Simulation summary

With r²SCAN, we obtain for LaNiAl [P-6m2, #187] a volumetric mass density of 5.644 g/cm3, an average nearest-neighbor distance of 2.730 Å, a unit cell dimension a of 4.297 Å, a lattice constant c of 4.132 Å and a mean distance between the nickel site and the 3 closest atoms of 2.481 Å.

Calculations on Li2BeSiTe4 [P1, #1] with GGA-PBEsol yield a V/N of 28.2 A^3/atom.

Calculations on C2H6O6 [P21/c] with optPBE-vdW (remark: doubtful: it relaxed to a cell whose proportions differ from the given one's by over 8%) yield an average electron effective mass of 4.11 m_0.

With GGA-PBEsol, we obtain for Pt3Pd4 [R3, #146] an electronic density of states near the Fermi level (within about 0.2 eV) of 1.898 states/eV per atom, a Voigt–Reuss–Hill shear modulus of 63.25 GPa, an E_VRH of 174.5 GPa, a C11 of 336.5 GPa, a C12 of 200.3 GPa and a C13 of 186.2 GPa.

With r²SCAN, we obtain for murdochite-type Mg6MnO8 a maximum atom-resolved spin moment of 2.661 μ_B.

Calculations on Cd5SeTe4 [I-4m2, #119] with r²SCAN yield an average electron effective mass of 0.09 m_0.

Calculations on TiW2 [P63/mmc, #194] with BEEF-vdW yield a V/N of 17.5 A^3/atom.

With r²SCAN, we obtain for CrPtPd6 [P4/mmm, #123] a polycrystalline transverse sound velocity of 2.139 km/s and a Debye temperature (elastic) of 291.5 K.